Calculated properties

Within r2SCAN (on a learned potential's structures, which DFT didn't relax again where its forces were small, with any size correction from that potential's own relaxations), calcium ferrite-type CaAl2O4 is found to have an interstitial Cu migration barrier along the lowest-energy path of 0.257 eV.